First-principles data

ZrSnF<sub>8</sub> (Cmmm)
functional: r2SCAN+rVV10
net magnetization: 0.0 μB/atom

YMg<sub>3</sub>As<sub>3</sub> (R3m)
functional: r2SCAN+rVV10
net magnetization: 0.0 μB/atom